Relaxed structures from a DFT study of these cases:
- off-center N on Ir's site in IrAl (Pm-3m)
- interstitial N in IrAl (Pm-3m)
- interstitial N next to a vacancy of Al in IrAl (Pm-3m)
- N at a vacancy of Ir near Ir on Al's site in IrAl (Pm-3m)

They can include metastable forms and reference structures, such as a clean host or a free molecule. Learned potentials proposed many of the starting structures, and made any amorphous part.

A periodic cell (Al107Ir108N), relaxed in r2SCAN:
216
Lattice="8.9818 8.9818 8.9818 -8.9818 8.9818 -8.9818 -8.9818 -8.9818 8.9818" pbc="T T T"
Al -7.586 7.661 -7.485
Ir -6.012 5.997 -5.988
Ir -8.97 5.999 -5.929
Ir -6.003 8.97 -5.935
Al -10.471 4.495 -4.483
Al -7.489 4.493 -4.484
Al -4.509 4.51 -4.503
Al -4.514 7.505 -4.5
Al -4.506 10.475 -4.495
Al -7.455 7.474 -4.405
Ir -11.976 2.993 -2.993
Ir -5.989 2.993 -2.994
Ir -5.979 5.979 -2.969
Ir -2.995 5.987 -2.994
Ir -2.99 8.981 -2.99
Ir -2.995 11.974 -2.995
Ir -8.981 5.969 -2.947
Ir -5.968 8.987 -2.939
Al -13.488 1.494 -1.493
Al -10.486 1.492 -1.494
Al -10.489 4.477 -1.481
Al -7.479 4.478 -1.483
Al -4.472 4.472 -1.484
Al -7.48 7.483 -1.456
Al -4.477 7.476 -1.484
Al -1.493 7.475 -1.495
Al -4.477 10.484 -1.482
Ir -11.974 0.005 0.004
Ir -6.002 -0.002 0.001
Ir -11.978 2.979 0.008
Ir -8.98 2.983 0.003
Ir -5.981 2.981 0.003
Ir -2.985 2.97 0.001
Ir -8.982 5.969 0.016
Ir -5.976 5.975 0.01
Ir -2.98 5.972 0.005
Ir 0.005 5.989 0.004
Ir -5.968 8.98 0.019
Ir -2.983 8.979 0.004
Ir -0.001 8.977 -0.001
Ir -2.983 11.986 0.003
Ir -0.002 11.961 0.001
Al -13.529 -1.457 1.497
Al -10.492 -1.487 1.497
Al -7.485 -1.491 1.497
Al -4.46 -1.459 1.497
N -0.217 -0.217 1.497
Al -1.321 1.395 1.497
Al -13.578 1.469 1.497
Al -10.49 1.489 1.497
Al -7.484 1.489 1.497
Al -4.452 1.466 1.497
Al -1.457 4.434 1.497
Al 1.469 4.386 1.497
Al -10.489 4.475 1.497
Al -7.477 4.476 1.497
Al -4.468 4.465 1.497
Al -7.479 7.478 1.497
Al -4.475 7.472 1.497
Al -1.487 7.472 1.497
Al 1.489 7.474 1.497
Al -4.476 10.486 1.497
Al -1.491 10.479 1.497
Al 1.489 10.479 1.497
Al -1.459 13.504 1.497
Al 1.466 13.511 1.497
Ir -11.992 -2.98 2.989
Ir -8.985 -2.983 2.99
Ir -5.977 -2.983 2.99
Ir -2.984 -2.984 3.006
Ir -11.974 0.005 2.99
Ir -8.987 -0.001 2.995
Ir -6.002 -0.002 2.993
Ir -11.978 2.979 2.986
Ir -8.98 2.983 2.991
Ir -5.981 2.981 2.991
Ir -2.985 2.97 2.993
Ir -0.012 2.979 3.047
Ir 2.989 2.989 3.009
Ir -8.982 5.969 2.978
Ir -5.976 5.975 2.984
Ir -2.98 5.972 2.989
Ir 0.005 5.989 2.99
Ir 2.979 5.985 2.986
Ir -5.968 8.98 2.975
Ir -2.983 8.979 2.99
Ir -0.001 8.977 2.995
Ir 2.983 8.984 2.991
Ir -2.983 11.986 2.99
Ir -0.002 11.961 2.993
Ir 2.981 11.982 2.991
Ir -2.983 0.012 3.053
Ir 0.035 0.035 3.413
Al -10.487 -4.477 4.478
Al -7.479 -4.477 4.476
Al -4.482 -4.482 4.489
Al -10.489 -1.493 4.489
Al -7.486 -1.496 4.492
Al -4.486 -1.489 4.499
Al -10.486 1.492 4.488
Al -7.485 1.492 4.49
Al -4.488 1.492 4.498
Al 1.54 1.54 4.54
Al -10.489 4.477 4.475
Al -7.479 4.478 4.477
Al -4.472 4.472 4.478
Al -1.477 4.467 4.482
Al 1.494 4.476 4.487
Al 4.464 4.464 4.466
Al -7.48 7.483 4.45
Al -4.477 7.476 4.478
Al -1.493 7.475 4.489
Al 1.492 7.478 4.488
Al 4.477 7.475 4.475
Al -4.477 10.484 4.476
Al -1.496 10.478 4.492
Al 1.492 10.478 4.49
Al 4.478 10.485 4.477
Al -1.501 -1.501 4.571
Al -1.508 1.527 4.577
Ir -8.981 5.969 5.941
Ir -5.968 8.987 5.933
Ir -8.983 -2.99 5.984
Ir -5.989 -2.995 5.989
Ir -3.002 -3.002 6.011
Ir -8.984 -0.002 5.988
Ir -5.997 -0.001 5.993
Ir -3.013 0.001 6.035
Ir -8.983 2.985 5.982
Ir -5.989 2.993 5.988
Ir -3.002 3.002 6.013
Ir 0.005 3.014 6.043
Ir 3.001 3.001 6.023
Ir -5.979 5.979 5.963
Ir -2.995 5.987 5.988
Ir -0.001 5.992 5.991
Ir 2.993 5.987 5.987
Ir -2.99 8.981 5.984
Ir -0.002 8.98 5.988
Ir 2.985 8.981 5.982
Ir -0.001 11.967 5.993
Ir 0.006 0.006 6.154
Al -7.455 7.474 7.399
Al -10.459 -4.514 7.494
Al -7.488 -4.506 7.489
Al -4.518 -4.518 7.51
Al -7.49 -1.504 7.488
Al -4.505 -1.507 7.501
Al -1.499 -1.499 7.523
Al -10.478 1.496 7.484
Al -7.49 1.497 7.486
Al -4.504 1.503 7.499
Al -1.499 1.501 7.526
Al 1.501 1.501 7.526
Al -10.471 4.495 7.477
Al -7.489 4.493 7.478
Al -4.509 4.51 7.497
Al -1.506 4.504 7.498
Al 1.503 4.505 7.5
Al 4.5 4.5 7.487
Al -4.514 7.505 7.494
Al -1.507 7.488 7.487
Al 1.496 7.486 7.484
Al 4.495 7.493 7.477
Al 1.497 10.474 7.486
Al 4.493 10.474 7.478
Ir -8.994 -6.003 8.929
Ir -8.97 5.999 8.923
Ir -6.003 8.97 8.929
Ir 5.999 8.994 8.923
Ir -5.993 -5.993 8.967
Ir -6.003 -2.996 8.989
Ir -3.006 -3.006 8.991
Ir -5.999 0.002 8.985
Ir -3.013 0 8.998
Ir -0.001 -0.001 9.03
Ir -6.001 3.001 8.985
Ir -3.007 3.005 8.992
Ir -0.002 3.014 9.001
Ir 3.004 3.004 8.995
Ir -6.012 5.997 8.982
Ir -3.01 6.002 8.986
Ir -0.003 5.999 8.986
Ir 3.005 5.999 8.985
Ir 5.998 5.998 8.97
Ir -0.005 8.98 8.981
Al -4.522 -4.522 10.479
Al -4.507 -1.508 10.479
Al -1.504 -1.504 10.479
Al -4.506 1.505 10.479
Al -1.503 1.503 10.479
Al 1.501 1.501 10.479
Al -4.517 4.514 10.479
Al -1.51 4.507 10.479
Al 1.504 4.506 10.479
Al 4.509 4.509 10.479
Al 7.457 7.457 10.479
Ir -0.001 -0.001 11.927
Ir -3.006 -3.006 11.966
Ir -3.013 0 11.96
Ir -3.007 3.005 11.966
Ir -0.002 3.014 11.957
Ir 3.004 3.004 11.963
Al -1.499 -1.499 13.435
Al -1.499 1.501 13.432
Al 1.501 1.501 13.431
Ir 0.006 0.006 14.804
Ir -3.002 -3.002 14.946
Ir -3.013 0.001 14.923
Ir -3.002 3.002 14.945
Ir 0.005 3.014 14.914
Ir 3.001 3.001 14.935
Al -1.501 -1.501 16.387
Al -1.508 1.527 16.38
Al 1.54 1.54 16.417
Ir 0.035 0.035 17.545

A periodic cell (Al107Ir108N), relaxed in r2SCAN:
216
Lattice="8.9818 8.9818 8.9818 -8.9818 8.9818 -8.9818 -8.9818 -8.9818 8.9818" pbc="T T T"
Al -7.551 7.631 -7.393
Ir -7.696 10.226 -7.232
Al -10.325 7.625 -4.631
Al -7.551 10.387 -4.637
Al -10.469 4.514 -4.51
Al -4.491 4.493 -4.491
Al -7.509 7.538 -4.544
Al -4.496 13.466 -4.489
Ir -11.973 2.998 -2.996
Ir -8.982 2.998 -2.995
Ir -5.984 2.992 -2.992
Ir -8.975 5.995 -3.001
Ir -5.983 5.986 -2.992
Ir -2.983 5.977 -2.983
Ir -5.969 8.981 -2.98
Ir -2.98 8.981 -2.978
Ir -5.99 11.965 -2.993
Ir -2.985 11.98 -2.985
Ir -8.928 8.983 -2.946
Al -16.453 1.505 -1.485
Al -13.478 1.497 -1.489
Al -10.481 1.502 -1.499
Al -7.488 1.502 -1.501
Al -4.478 1.492 -1.484
Al -13.48 4.481 -1.487
Al -10.479 4.505 -1.511
Al -7.489 4.502 -1.508
Al -4.479 4.478 -1.484
Al -1.489 4.47 -1.476
Al -7.478 7.488 -1.494
Al -4.491 7.485 -1.499
Al -1.494 7.48 -1.489
Al -7.478 10.478 -1.5
Al -4.49 10.483 -1.499
Al -1.494 10.485 -1.489
Al -1.49 13.491 -1.478
Ir -3.001 0 0.021
Ir -14.967 2.984 0.01
Ir -11.966 2.993 0.001
Ir -8.984 2.998 -0.004
Ir -5.999 2.997 -0.003
Ir -2.987 2.975 0.019
Ir -8.982 5.988 -0.004
Ir -5.984 5.986 0.002
Ir -2.992 5.988 0.005
Ir 0.001 5.999 0.003
Ir -8.979 8.981 0.037
Ir -5.978 8.983 0.007
Ir -2.99 8.985 0.005
Ir 0.003 8.987 0.001
Ir -5.983 11.978 0.006
Ir -2.987 11.982 0.007
Ir 0.003 11.978 0.003
Ir 0.009 14.978 0.01
Al -7.501 -1.499 1.498
Al -13.493 1.495 1.499
Al -10.483 1.494 1.5
Al -7.503 1.497 1.497
Al -4.522 1.511 1.483
Al -13.478 4.483 1.497
Al -10.481 4.493 1.492
Al -7.488 4.495 1.492
Al -4.478 4.478 1.502
Al -1.502 4.487 1.506
Al -7.483 7.485 1.497
Al -4.489 7.485 1.497
Al -1.494 7.49 1.501
Al 1.497 7.487 1.502
Al -7.482 10.477 1.498
Al -4.486 10.484 1.498
Al -1.493 10.481 1.501
Al 1.5 10.478 1.499
Al -1.484 13.496 1.517
Al -1.379 -1.375 1.612
Al -1.278 1.361 1.633
Ir -2.989 -2.972 2.996
Ir -14.814 -0.041 3.035
Ir -11.929 -0.011 3.005
Ir -9.003 -0.001 2.995
Ir -6.095 0 2.994
Ir -3.299 0.002 2.992
N -1.233 0.008 2.986
Ir -11.961 2.999 2.996
Ir -8.986 3.001 2.994
Ir -6.008 3.006 2.993
Ir -3.001 2.973 2.994
Ir 0.007 3.152 3.009
Ir -8.981 5.986 2.99
Ir -5.987 5.989 2.992
Ir -3 6.001 2.995
Ir -0.005 6.048 3.003
Ir -8.979 8.98 2.988
Ir -5.981 8.982 2.989
Ir -2.995 8.986 2.995
Ir 0.003 8.988 2.995
Ir 0.003 11.939 2.995
Ir -5.984 11.975 2.993
Ir -2.992 11.974 2.996
Ir 0.053 14.922 2.993
Al -1.379 1.382 4.369
Al -7.485 -4.497 4.495
Al -4.476 -4.478 4.49
Al -13.446 -1.518 4.512
Al -10.474 -1.502 4.496
Al -7.499 -1.499 4.493
Al -4.52 -1.51 4.504
Al -13.459 1.502 4.499
Al -10.477 1.497 4.494
Al -7.501 1.496 4.493
Al -4.525 1.51 4.503
Al -10.48 4.492 4.493
Al -7.487 4.493 4.492
Al -4.477 4.476 4.484
Al -1.506 4.489 4.488
Al 1.508 4.503 4.498
Al -7.483 7.485 4.485
Al -4.489 7.484 4.491
Al -1.496 7.491 4.492
Al 1.499 7.491 4.491
Al 4.492 7.485 4.491
Al -7.485 10.474 4.488
Al -4.487 10.483 4.491
Al -1.495 10.481 4.49
Al 1.499 10.479 4.491
Al 1.504 13.47 4.488
Ir -8.987 8.973 5.928
Ir -8.982 -3 5.994
Ir -5.994 -3 5.994
Ir -2.979 -2.981 5.975
Ir -8.984 -0.001 5.999
Ir -6.002 -0.001 6.001
Ir -2.989 -0.002 5.966
Ir -8.982 2.997 5.994
Ir -5.994 2.996 5.991
Ir -2.981 2.977 5.974
Ir 0.009 2.984 5.98
Ir -8.981 5.981 5.982
Ir -5.984 5.982 5.982
Ir -2.993 5.987 5.987
Ir 0 5.994 5.994
Ir 2.998 5.994 5.993
Ir 5.989 5.989 5.989
Ir -5.979 8.98 5.969
Ir -2.991 8.983 5.986
Ir 0 8.986 5.99
Ir 2.994 8.984 5.987
Ir -5.986 11.973 5.98
Al -7.487 -4.51 7.504
Al -7.485 -1.501 7.491
Al -4.476 -1.496 7.472
Al -1.487 -1.478 7.462
Al -7.485 1.501 7.49
Al -4.476 1.49 7.471
Al -1.484 1.477 7.462
Al -7.487 4.505 7.499
Al -4.486 4.486 7.481
Al -1.49 4.472 7.466
Al 1.495 4.477 7.471
Al 4.496 4.494 7.49
Al -7.474 7.478 7.472
Al -4.496 7.483 7.492
Al -1.499 7.483 7.484
Al 1.495 7.483 7.483
Al 4.505 7.492 7.5
Al 7.476 7.488 7.486
Al 7.479 10.47 7.489
Ir -8.975 8.967 8.824
Ir -8.983 -5.983 8.977
Ir -5.986 -2.986 8.984
Ir -2.991 -2.992 8.978
Ir -5.984 0.001 8.983
Ir -2.992 -0.002 8.984
Ir -5.983 2.988 8.98
Ir -2.987 2.987 8.975
Ir 0.003 2.991 8.98
Ir -5.99 5.987 8.992
Ir -2.985 5.979 8.977
Ir 0 5.982 8.979
Ir 2.988 5.984 8.979
Ir 6.001 6.001 8.999
Ir -5.964 8.973 8.959
Ir -2.979 8.98 8.977
Ir -0.004 8.982 8.975
Ir 2.974 8.982 8.97
Al -7.472 -4.503 10.471
Al -4.487 -1.497 10.475
Al -1.495 -1.496 10.477
Al -4.486 1.496 10.473
Al -1.493 1.493 10.477
Al -7.478 4.494 10.479
Al -4.49 4.493 10.475
Al -1.494 4.483 10.473
Al 1.497 4.486 10.475
Al 4.506 4.505 10.486
Al -4.477 7.477 10.473
Al -1.495 7.482 10.479
Al 4.457 7.473 10.466
Ir -5.964 -5.965 11.984
Ir -5.979 -2.975 11.977
Ir -2.991 -2.992 11.975
Ir -5.981 0.005 11.975
Ir -2.995 -0.001 11.971
Ir -5.978 2.987 11.975
Ir -2.99 2.989 11.973
Ir 0.003 2.993 11.971
Ir -5.969 5.974 11.976
Ir -2.98 5.972 11.976
Ir -0.003 5.977 11.976
Ir 2.98 5.975 11.977
Al -1.496 -1.498 13.467
Al -4.489 1.497 13.473
Al -1.494 1.492 13.468
Al -1.494 4.483 13.477
Ir -3 -0.001 14.956
Ir -2.992 2.989 14.969
Ir 0.001 2.991 14.958
